Q: What does r²SCAN give for a (100)-oriented surface of Zr2AgAl2 (No. 127) (13.2 Å film) (remark: doubtful: the k-mesh, or the interpolation on it, may be too coarse)?
A: The WF is 3.80 eV.

Task: estimate the rev-vdW-DF2 result for the (110) surface of Hf5Te4 (I4/m) (7.5 Å film).
Answer: WF 3.70 eV

Task: estimate the vdW-DF3-opt1 result for a (10-11)-oriented surface of W7Ni6 (No. 166) (4.1 Å film).
Answer: WF 4.83 eV

Task: estimate the LDA result for a (11-20)-oriented surface of ZrTiB4 (No. 191) (6.2 Å film).
Answer: WF 4.50 eV